HSE06 predicts that a N vacancy (VN) in gallium mononitride (GaN) (charge 0, spin 1/2, about Cs symmetry, nucleus: Ga with 3 N at 1.95 to 2.00 Å, 3.16 Å from the atom with the most spin, mean of 2 alike) (remark: the isotropic part lacks core polarization) has a smallest-magnitude principal value of the ⁶⁹Ga hyperfine tensor of 678 MHz, an intermediate-magnitude principal value of the ⁶⁹Ga hyperfine tensor of 679 MHz and a gallium-69 hyperfine parameter along the principal axis of strongest coupling of 774 MHz.